Computed values

## Cu1 Ga2 Gd1 in Cmcm, no. 63
BEEF-vdW results
surface energy of the most stable facet and termination: 0.93 J m⁻²

## Gd1 Ge3 Ni1 in Cmmm, no. 65
r2SCAN meta-GGA results
surface energy of the most stable facet and termination: 0.96 J m⁻²
Φ (lowest-energy face, lowest-energy termination): 4.07 eV